DFT results

1. Zn4MgSe2Te3 [R3m, No. 160], [11-20] axis strained uniaxially by +1%: PBEsol calculated smallest direct gap 0.585 eV